Crystal	Case	Functional	Remark	Result
polar orthorhombic (Pca21) ZrO2	(101) film at -2% biaxial strain, uniform polarization reversal with oxygen crossing the cation planes, through Pbcm	HSE06 on r2SCAN+rVV10 geometries	not checked against measurements	transition-state energy for polarization switching, relative to the initial polar state 142.5 meV per formula unit
wurtzite Al$_{0.75}$Sc$_{0.25}$N with oxygen substituted on 6.25% of anion sites and a compensating cation-vacancy concentration of 2.08% of cation sites	(0001) thin film, 0% epitaxial strain, one Al$_{35}$Sc$_{12}$N$_{45}$O$_{3}$ SQS supercell, lowest unconstrained path found for ferroelectric switching of 48 f.u.	LDA	not checked against measurements	transition-state energy for polarization switching, relative to the initial polar state 71.4 meV per formula unit
polar o-Hf$_{0.5}$Zr$_{0.5}$O$_{2}$ with 6.25% of the cations replaced by Er and 1.56% of the O sites left vacant as compensation	biaxially strained (0%) (111) film, single Hf$_{15}$Zr$_{15}$Er$_{2}$O$_{63}$ SQS, coherent polarization reversal, O-crossing path through Pbcm (cation planes traversed)	r2SCAN+rVV10	not checked against measurements	transition-state energy for polarization switching, relative to the initial polar state 149.3 meV per formula unit; energy of the switched state relative to the initial state, with the dopant sites unchanged 3.4 meV per formula unit; P$_{s}$ along c (ΔP/2) 66.5 μC/cm²; spontaneous polarization in the film thickness direction 38.7 μC/cm²
polar orthorhombic (Pca21) HfO2 with Nd on 6.25% of the cation sites and compensating vacancies on 1.56% of the O sites	(111) film at +2% biaxial strain, one quasi-random Hf30Nd2O63 cell, uniform polarization reversal through the tetragonal structure	LDA	not checked against measurements; the tetragonal structure is no minimum here, so the path may pass by others	transition-state energy for polarization switching, relative to the initial polar state 54.3 meV per formula unit; energy of the switched state relative to the initial state, with the dopant sites unchanged 25.6 meV per formula unit; P$_{s}$ along c (ΔP/2) 46.5 μC/cm²
polar orthorhombic ZrO$_{2}$ (Pca2₁) with N on 3.12% of anion sites, charge-compensated by vacancies on 1.56% of O sites	(111) film, +2% biaxial, Zr$_{32}$O$_{61}$N$_{2}$ cell, coherent reversal (tetragonal pathway)	PBEsol	not checked against measurements; probably an upper bound; the tetragonal structure is distorted	transition-state energy for polarization switching, relative to the initial polar state 23.4 meV per formula unit
Hf$_{0.25}$Zr$_{0.75}$O$_{2}$ (Pca2₁) doped with Ti at 3.12% of the cation sublattice	0 GPa, one Zr$_{24}$Hf$_{7}$TiO$_{64}$ quasirandom supercell, spatially uniform +P to −P switching, cross-plane oxygen motion through Pbcm	r2SCAN+rVV10	not checked against measurements	transition-state energy for polarization switching, relative to the initial polar state 131.8 meV per formula unit; energy of the switched state relative to the initial state, with the dopant sites unchanged 0.1 meV per formula unit; P$_{s}$ along c (ΔP/2) 67.6 μC/cm²
polar o-ZrO$_{2}$ with 6.25% of the cations replaced by In and 1.56% of the O sites left vacant as compensation	(001) film, 0% biaxial strain, Zr$_{30}$In$_{2}$O$_{63}$ SQS cell, homogeneous polarization switching with polar and spacer layers interchanged	HSE06 on r2SCAN+rVV10 geometries	not checked against measurements	transition-state energy for polarization switching, relative to the initial polar state 35.9 meV per formula unit
polar orthorhombic (Pca21) Hf0.5Zr0.5O2 with Zn on 3.12% of the cation sites and compensating vacancies on 1.56% of the O sites	(001) film at 0% biaxial strain, one quasi-random Zr16Hf15ZnO63 cell, uniform polarization reversal through the tetragonal structure	LDA	not checked against measurements	transition-state energy for polarization switching, relative to the initial polar state 43.7 meV per formula unit; energy of the switched state relative to the initial state, with the dopant sites unchanged 9.1 meV per formula unit; P$_{s}$ along c (ΔP/2) 52.0 μC/cm²
polar o-HfO$_{2}$ with 6.25% of the cations replaced by Gd and 1.56% of the O sites left vacant as compensation	(001) film, +1% biaxial strain, Hf$_{30}$Gd$_{2}$O$_{63}$ SQS cell, homogeneous polarization switching with polar and spacer layers interchanged	r2SCAN	not checked against measurements	transition-state energy for polarization switching, relative to the initial polar state 26.4 meV per formula unit; energy of the switched state relative to the initial state, with the dopant sites unchanged 14.5 meV per formula unit; P$_{s}$ along c (ΔP/2) 42.9 μC/cm²
wurtzite AlN co-doped with Ca (16.7% of cation sites) and Ge (16.7% of cation sites)	zero stress, one Al$_{32}$Ca$_{8}$Ge$_{8}$N$_{48}$ SQS supercell, coherent switching path through the planar layered-hexagonal structure	r2SCAN+rVV10	not checked against measurements	transition-state energy for polarization switching, relative to the initial polar state 299.3 meV per formula unit; energy of the switched state relative to the initial state, with the dopant sites unchanged -10.7 meV per formula unit; P$_{s}$ along c (ΔP/2) 126.0 μC/cm²
w-ZnS:Cd with Cd at 4.17% of cation sites	no applied stress, one quasirandom Zn$_{46}$Cd$_{2}$S$_{48}$ supercell, lowest-energy route found for polarity inversion of 48 f.u., path unconstrained	PBEsol	not checked against measurements	transition-state energy for polarization switching, relative to the initial polar state 78.5 meV per formula unit
polar orthorhombic (Pca21) HfO2 with Mg on 6.25% of the cation sites and compensating vacancies on 3.12% of the O sites	(111) film at +2% biaxial strain, one quasi-random Hf30Mg2O62 cell, uniform polarization reversal with oxygen crossing the cation planes, through Pbcm	r2SCAN	not checked against measurements	transition-state energy for polarization switching, relative to the initial polar state 192.4 meV per formula unit; energy of the switched state relative to the initial state, with the dopant sites unchanged 24.6 meV per formula unit; P$_{s}$ along c (ΔP/2) 73.0 μC/cm²